Task: estimate the r²SCAN+rVV10 result for Rb2PbZnF6 in Fm-3m (at 2.5 GPa).
Answer: volume 16.5 Å³ per atom